Computed values

Crystal	System	Method	Remark	Bulk-to-segregation-site energy difference for the solute, substitutional in bulk RuAl as reference (negative = exothermic segregation) [eV]
Al-for-Ru substitution at the Σ9 (221)[1-10] STGB of CsCl-type RuAl	on an Ru site 2.9 Å from the boundary plane, one antisite atom per 0.80 nm²	r2SCAN meta-GGA	not checked against measurements	-0.54
Ti substituting for Ru at the RuAl(110)/N-terminated TiN(111) coincidence interface	solute on an Ru site, 0.6 Å from the interface, 1.64 nm²/solute, 13:21 matched surface cells, rotated 11.3°, TiN strained by 1.7%/-1.2%	r2SCAN meta-GGA	not checked against measurements; an idealized interface, with no sites tried inside the TiN	-2.50